Formula, Functional, Hole effective mass m_h* in the (001) plane [m_e], m_h* (∥ c) [m_e]
tunisite (NaCa2Al4(CO3)4(OH)8Cl), r2SCAN+rVV10, 5.2, 16